## cubic Ti6NiAl (No. 200), +1% isotropic strain within the (001) plane
MEAM (force field) results
energy relative to the unstrained structure: 2.911 meV/atom
mean biaxial stress (tension positive): 2.820 GPa

## trigonal Be3Hg3SeTe5 (No. 156), [0001] axis strained by +2%, remaining dimensions unchanged
PET-OMAD-S (machine-learned potential) results
energy relative to the unstrained structure: 3.767 meV/atom
axial stress under uniaxial loading (tensile positive): 2.170 GPa

## monoclinic La2Ni4Sb2CN (No. 12), ε_[010] = +0.75%, uniaxial
PET-OMAD-S (machine-learned potential) results
energy relative to the unstrained structure: 0.417 meV/atom
axial stress under uniaxial loading (tensile positive): 1.107 GPa

## rhombohedral In6AlSb7 (No. 160), ε_[1-100] = +0.75%, uniaxial
DFT (PBEsol) results
energy relative to the unstrained structure: 0.335 meV/atom
axial stress under uniaxial loading (tensile positive): 0.433 GPa

## trigonal Ca2TeF2 (No. 164), -1% isotropic strain within the (11-20) plane
vdW-DF2 results
energy relative to the unstrained structure: 1.452 meV/atom
mean biaxial stress (tension positive): -0.931 GPa

## rhombohedral Sn7S6Se (No. 148), +2.25% isotropic strain within the (11-20) plane
DFT (r2SCAN) results
energy relative to the unstrained structure: 6.294 meV/atom
mean biaxial stress (tension positive): 1.673 GPa

## In5C3N (P63mc), -0.75% biaxial strain in the (10-10) plane
PET-OMAD-S (machine-learned potential) results
energy relative to the unstrained structure: 1.081 meV/atom
mean biaxial stress (tension positive): -1.391 GPa

## rock-salt TlCl (Fm-3m), -1% biaxial strain in the (110) plane
AM05 results
energy relative to the unstrained structure: 0.585 meV/atom
mean biaxial stress (tension positive): -0.293 GPa